DFT results

Compound	Symmetry	Case	Functional	Remark	Work function [eV]
Ni2AgIn2(0001) surface	No. 164	film 10.4 angstroms in thickness	r2SCAN meta-GGA	-	4.29
Ag4In5(100) surface	No. 12	film 15.0 angstroms in thickness	HISS	-	4.24
Cu5Sb	-	(010) film, about 8 Å thick, with Bi for the outermost Sb	GGA-PBEsol	-	4.23
ZrPd5Ag2(100) surface	No. 139	film 4.0 angstroms in thickness	HSE12	-	4.52
Ca6PdAu5	Cmmm	(010) surface, 7.5 Å film	r2SCAN meta-GGA	-	2.89
La3CoAl3Si2	P-62m	(10-10) surface, 18.4 Å film	HSE06 hybrid DFT	-	2.67
La2PtSe(11-20) surface	No. 194	film 8.2 angstroms in thickness	r2SCAN meta-GGA	-	2.92
FeCu2Al4(101) surface	No. 139	film 11.5 angstroms in thickness	r2SCAN meta-GGA	-	4.55
Ag2CuAl2(010) surface	No. 44	film 3.8 angstroms in thickness	SCAN+rVV10	-	4.17
SrIn5(11-20) surface	No. 191	film 10.3 angstroms in thickness	BLYP	-	2.93
Ta2Mo5	R-3m	(0001) surface, 6.4 Å film	v2-sregTM	-	4.05
ordered Sr0.5Ca1.5Zn(110) surface	No. 99	film 5.3 angstroms in thickness	HISS	-	2.72
Au4Ag5In	C2/m	(100) surface, 21.7 Å film	SG4	doubtful: the k-mesh, or the interpolation on it, may be too coarse	4.37
Mn5Ge(100) surface	No. 65	film 5.6 angstroms in thickness	r2SCAN meta-GGA	doubtful	4.44
Ag2Te3	Immm	(001) surface, 5.0 Å film	r2SCAN meta-GGA	-	5.40
RbSb	P21/c	(010) surface, 17.9 Å film	optPBE-vdW	-	3.14
Th2Pd2In(100) surface	No. 127	film 15.6 angstroms in thickness	r2SCAN+D3(BJ)-ATM+SOC	-	3.21
MnPdP(100) surface	No. 129	film 5.4 angstroms in thickness	GGA-PBEsol	-	4.50
SrIn2Bi(100) surface	No. 59	film 9.7 angstroms in thickness	DFT-LDA	-	3.74
MgIn2As2(0001) surface	No. 194	film 8.6 angstroms in thickness	GGA-PBEsol	-	4.01
PdNiIn3	P-3m1	(10-10) surface, 3.8 Å film	HSE06 hybrid DFT	-	4.14
NiCu2Al(11-20) surface	No. 160	film 6.5 angstroms in thickness	DFT-LDA	-	4.52
Rh2NiAl(110) surface	No. 225	film 6.2 angstroms in thickness	HISS	-	4.66
YbPtGe(001) surface	No. 62	film 7.4 angstroms in thickness	TM	-	3.12
YAu2Al2(100) surface	No. 139	film 6.1 angstroms in thickness	TM	-	4.04
La2Pd6Zn(10-10) surface	No. 164	film 9.9 angstroms in thickness	r2SCAN meta-GGA	doubtful	3.21
SrNiSi2(11-20) surface	No. 160	film 3.9 angstroms in thickness	r2SCAN+rVV10	-	3.49
BaHfAu2Ga2(11-20) surface	No. 187	film 8.9 angstroms in thickness	GGA-PBEsol	-	3.67
Zr3O2(10-11) surface	No. 167	film 11.5 angstroms in thickness	r2SCAN meta-GGA	-	2.92
CsCl-type LaTl(110) surface	No. 221	film 8.3 angstroms in thickness	GGA-PBEsol	-	3.31
Ba2Ag(100) surface	No. 139	film 12.2 angstroms in thickness	r2SCAN meta-GGA	-	2.61
Ba4PtP	-	(001) thin film, around 10 Å in thickness, indices relative to the ordered structure's axes, outermost Pt exchanged for Au	HSEsol	-	2.34